Computed values

## gaseous FeCl2, name: iron dichloride
r²SCAN-D4//ωB97X-D3(BJ) results
remark: not checked against measurements
vertical ionization energy: 9.76 eV
AIE: 9.61 eV
EA_v: 2.08 eV
adiabatic electron affinity (AEA): 2.07 eV
E(neutral) − E(anion) at the anion's equilibrium geometry: 2.17 eV

## Si<sub>0.5</sub>Ge<sub>0.5</sub>(100)-(2×1):Cl (1 Cl per dimer atom), reaction Si2H6 → SiH2(SiH3)* + H* (opening one of the surface's Si-Ge bonds), supercell area 1.22 nm², p<sub>gas</sub> = 10 Pa
transition-state theory on ωB97M-V//r²SCAN+rVV10 results
remark: r2SCAN+rVV10 missed its lab check on sticking probabilities; a lower path may exist; a lower, reacted state exists; one random arrangement of the alloy; the product can fall back, so it assumes a further step that takes 1 s; with estimated vibrations
log₁₀ of the net reaction rate per surface site (s⁻¹) at 150 °C, side reactions ignored: -19.9
log₁₀ of the net reaction rate per surface site (s⁻¹) at 250 °C, side reactions ignored: -16.0
log₁₀ of the net reaction rate per surface site (s⁻¹) at 350 °C, side reactions ignored: -13.8
log₁₀ of the net reaction rate per surface site (s⁻¹) at 450 °C, side reactions ignored: -13.5

## the gas-phase dissociative ionization e⁻ + CHF2CH2 → CH2=CF2 + H⁺ + 2 e⁻, parent molecule: 2,2-difluoroethyl radical
ωB97M-V//ωB97X-D3(BJ) results
remark: not checked against measurements
0 K thermochemical threshold energy: 14.93 eV

## NiSi<sub>2</sub>, B-steps, running along a close-packed direction with triangular microfacets, on the (111) surface, fluorite structure, unreconstructed, terrace ending in a whole Si-Ni-Si layer, one layer high, from the vicinal (331) surface with terraces 7.7 Å wide, second lowest-energy edge termination in PBEsol at midway chemical potentials, whose least coordinated atom is Ni with 4 neighbours, with 1 fewer Si atom per period than the crystal and its terraces would have
r²SCAN+rVV10 on rescaled PBEsol geometries results
remark: such dipoles came out smaller than the few measured ones
step dipole per period along the edge (positive values lower the work function): -0.095 D

## amorphous indium gallium zinc oxide with an atomic ratio of In:Ga:Zn = 3:1:2, O atom (bonded to 2 In and 2 Zn; 3.64 Å from the defect) at an O vacancy holding one H (charge +1; as H on metal; the missing O was bonded to 2 In, 1 Ga and 1 Zn; nearest metals Zn at 1.8 Å, In at 2.0 Å, In at 2.1 Å, Ga at 2.8 Å and Ga at 3.5 Å)
LAK on r²SCAN geometries results
remark: such values missed their lab check; a learned potential made the glass
¹⁷O quadrupole coupling constant (C_Q): 2.38 MHz

## N out-diffusion at the Ru(0001) surface, surface coverage of 5.2 N atoms per nm², 3 per supercell, most weakly adsorbed atom going from its most favorable site no deeper than 2.15 Å to its most favorable surface site, the rest left on the surface
r²SCAN+rVV10 + harmonic transition-state theory on rescaled rev-vdW-DF2 geometries and vibrations results
remark: not checked against measurements
log₁₀(k/s⁻¹) at 200 °C: 3.0
log₁₀(k/s⁻¹) at 300 °C: 4.8
log₁₀(k/s⁻¹) at 400 °C: 6.1

## α-cristobalite SiO<sub>2</sub>(101) terminated by 4.9 non-geminal single silanol groups per nm², reaction O-HfCl3* + H → O-HfCl2* + HCl (ligand's removal by a hydrogen atom; following O-H* + HfCl4 → O-HfCl3* + HCl; the grafted Hf is bonded to one O and one OH of the surface), 1.63 nm² slab cell
r²SCAN+rVV10 results
change in zero-point energy on adsorption, before reaction: 0.01 eV
ΔE<sub>ZPE</sub> of the overall reaction, from separated reactants to separated products: 0.14 eV

## O⁻ + RuOBr<sub>2</sub>⁺ ion-pair channel of gas-phase RuO<sub>2</sub>Br<sub>2</sub> under electron impact
CCSD(T)//ωB97X-D3(BJ) results
remark: not checked against measurements; some of this molecule's thresholds have a large triples correction
0 K thermochemical threshold energy: 12.03 eV

## a-InZnO (In:Zn = 1:1), Zn atom (with a share of the trapped electrons; neighbours O at 1.96, 2.07 and 2.09 Å; nearest metal In at 2.61 Å; 3.09 Å from the defect) at interstitial H (charge -1; as a hydroxyl; nearest metals In at 2.7 Å, In at 2.7 Å, In at 2.9 Å, In at 3.1 Å and Zn at 3.1 Å)
HSE06 ΔSCF on r²SCAN geometries results
remark: not checked against measurements; a learned potential made the glass; it may ionize in a larger cell; metals trap two of the electrons, and in HSE06 such forms are almost never as stable as charge +1; includes a lasting rearrangement of the glass; without the cell's charged background, about 0.2 eV higher per unit of positive charge
XPS chemical shift ΔE<sub>b</sub> of the Zn 2p level relative to its mean in the defect-free film: 0.09 eV

## the aqueous oxidation of the Si-Si bond of SiF2-Si on an edge of a ten-atom cage cut from silicon and capped with H, as on a (100) face (a cluster model of silicon) by HO2⁻, 3 further explicit waters, etchant at 1 mol/L, an alternative to the lowest path found, multistep oxidation
ωB97M-V/C-PCM//B3LYP-D4 results
remark: this method missed its lab check; rough, as a constrained structure stands in for a saddle
effective activation Gibbs energy at 25 °C (maximum rise above the lowest preceding minimum, reactants included): 41.1 kJ mol⁻¹

## gaseous TaH2F, name: fluorodihydridotantalum
B2GP-PLYP-D3(BJ)//ωB97X-D3(BJ) results
remark: not checked against measurements; a ground state's spin is unsure
adiabatic electron affinity (AEA): 0.56 eV
E(neutral) − E(anion) at the anion's equilibrium geometry: 0.93 eV

## gaseous CH3CHCHC(CH3)O, 10 Pa in 100 Pa of N2
unimolecular rate theory on ωB97M(2)//PBE0-D3(BJ) results
remark: the same calculation in ωB97M-V missed its lab check on main-group rates; faster routes may be missing
log10 of the upper limit to the total single-step unimolecular decomposition rate in s⁻¹ at 100 °C: -31.1
log10 of the upper limit to the total single-step unimolecular decomposition rate in s⁻¹ at 200 °C: -20.5
log10 of the upper limit to the total single-step unimolecular decomposition rate in s⁻¹ at 300 °C: -13.6
log10 of the upper limit to the total single-step unimolecular decomposition rate in s⁻¹ at 400 °C: -8.7
temperature for an upper-limit total one-step unimolecular decomposition rate of 0.01 s⁻¹: 615 °C

## a-InZnO (In:Zn = 1:3), In atom (bonded to 6 O; to 5 O without the defect; 2.48 Å from the defect) at interstitial H (charge +1; as a hydroxyl; nearest metals Zn at 2.3 Å, In at 2.5 Å, Zn at 2.7 Å, Zn at 2.7 Å and Zn at 2.8 Å)
DFT (r2SCAN) results
remark: not checked against measurements; a learned potential made the glass; includes a lasting rearrangement of the glass; without the cell's charged background, about 0.2 eV higher per unit of positive charge; with the core hole its sign may differ
In 1s binding energy shift without final-state effects, relative to the In average in the defect-free film: -0.12 eV
initial-state indium 1s core-electron binding energy minus that of the same atom without the defect: 0.19 eV

## a-Al<sub>2</sub>O<sub>3</sub> with an OH site density of 7.2 sites/nm², Mo(CO)6 adsorbed on a full inhibitor layer of acetic acid (bound by AcOH + OH* → C2H3O2* + H2O; 5.4 per nm²), supercell area 1.11 nm², p<sub>gas</sub> = 10 Pa
transition-state theory on optB88-vdW//r²SCAN+rVV10 results
remark: not checked against measurements; one patch of a glass that a learned potential made; the reference layer relaxed to a lower form; the slab has a lower form; with estimated vibrations
log₁₀ of the equilibrium fractional surface coverage of the undissociated molecule at 250 °C, reactions excluded: -6.7

## threefold-coordinated As with a dangling bond (bonded to three Ga) near the HfO<sub>2</sub>/GaAs(110) interface, 1.2 Å into the GaAs from interface 2, the lower (110) face of GaAs against HfO2, total charge 0, reaction: As• + H2 → As-H + H
r²SCAN + harmonic transition-state theory results
remark: one path at one site in one model; the released atom ends up bonded, not free; only H's modes are counted; no tunnelling; not checked against measurements
hydrogen/deuterium rate ratio of the forward reaction at 125 °C: 4.0
hydrogen/deuterium rate ratio of the forward reaction at 400 °C: 2.7
H/D KIE for the reverse step at 125 °C: 3.3
H/D KIE for the reverse step at 400 °C: 2.2

## amorphous phase of InGaZnO<sub>4</sub> (3 K/ps quench), O atom (bonded to 1 Ga and 2 Zn at 1.82 to 1.96 Å), undefected host, quenched structure no. 7
HSE06 on r²SCAN geometries results
remark: such values missed their lab check; a learned potential made the glass
¹⁷O quadrupole coupling constant (C_Q): 5.42 MHz

## GaN(0001) with every outermost Ga singly capped (OH:H<sub>2</sub>O = 3:1), after adsorptive uptake of 1.0 HF nm⁻², removal of one surface atom as NH3(g), lateral cell area of 1.05 nm²
HSE06//r²SCAN+rVV10 results
remark: not checked against measurements; an upper bound; the polar slab has an unscreened field; the starting surface has a lower form
ΔE<sub>rem</sub> (minimum over sites found, any ligands supplied by the surface): 1.43 eV

## amorphous MoO<sub>3</sub> with 4.1 OH/nm² (model of the native oxide on Mo), reaction O-H* + MoCl5 → O-MoCl4* + HCl (with that O pulled off the surface), supercell area 1.46 nm², p<sub>gas</sub> = 10 Pa
transition-state theory on rev-vdW-DF2//r²SCAN+rVV10 results
remark: this method missed its lab check on sticking probabilities; an upper limit; from a constrained structure, not a true saddle; one patch of a glass that a learned potential made; with estimated vibrations
Arrhenius activation energy referenced to the adsorbed state at 250 °C: 0.80 eV
log10[k(250 °C)/s⁻¹] for the adsorbed precursor state reacting: 5.3
log10 γ (γ = reaction probability per collision) at 250 °C: -3.5

## w-AlN:Sc with Sc at 50% of cation sites, filling adjacent (0001) cation layers successively, Al<sub>24</sub>Sc<sub>24</sub>N<sub>48</sub> supercell, cell shape and volume relaxed to zero stress
r²SCAN+rVV10 results
stiffened longitudinal acoustic velocity along c: 8.68 km/s

## gaseous SnH2(AsH3), name: (arsine)dihydridotin
ωB97X-D3(BJ) results
centre-to-ligand Sn–H distance: 1.768 Å
interatomic distance d(Sn-As): 2.733 Å
As–Sn–H angle: 81 degrees
θ(H–Sn–H): 92 degrees

## gaseous ZnH(OSiMe3), name: hydrido(trimethylsiloxo)zinc
ωB97M-V//ωB97X-D3(BJ) results
remark: not checked against measurements
vertical ionization energy: 9.73 eV
AIE: 8.86 eV
adiabatic electron affinity (AEA): 0.01 eV
E(neutral) − E(anion) at the anion's equilibrium geometry: 1.23 eV

## In<sub>2</sub>O<sub>3</sub> (amorphous), O atom (bonded to 4 In at 2.01 to 2.42 Å), undefected host, quenched structure no. 4
LAK on r²SCAN geometries results
remark: such values missed their lab check; a learned potential made the glass
¹⁷O quadrupole coupling constant (C_Q): 2.16 MHz

## the reaction cyclo[CCCH2CH2CCHCH2CH]* → cyclo[CCCH2CHCCHCH2CH]* + H* on Ir(111)
harmonic transition-state theory on RPBE//rev-vdW-DF2 results
log₁₀ of the forward rate constant k<sub>f</sub> (s⁻¹) at 200 °C: 5.4
log₁₀ of the forward rate constant k<sub>f</sub> (s⁻¹) at 300 °C: 6.7
log₁₀ of the forward rate constant k<sub>f</sub> (s⁻¹) at 400 °C: 7.7
common logarithm of the rate constant of the back reaction in s⁻¹ per site, at 300 °C and unit coverages: 7.1

## N substituting for one Al atom in the top layer of Al/Rh-terminated RhAl(110), N moves off-site on relaxation
RPBE on rescaled rev-vdW-DF2 geometries results
remark: the same calculation in rev-vdW-DF2 missed its lab check on pure metals; metastable, as the impurity lies lower away from the site
energy change on replacing one aluminum atom with nitrogen drawn from gaseous NH<sub>3</sub> less 3/2 H<sub>2</sub>, the removed atom going to solid aluminum: 4.67 eV
solute segregation energy (zero at the corresponding site 4.3 Å deep, negative where this site is more stable): -1.36 eV